DFT results

Calculations on trigonal TiTa2NbCo8 (No. 156) with PBE (remark: doubtful: it includes the strain energy of another functional's geometry) yield a ΔH_f of -0.2 eV/atom. Calculations on brucite H2MgO2 (No. 164) with rVV10 yield a highest zone-center phonon frequency of the computed cell of 3676 cm-1.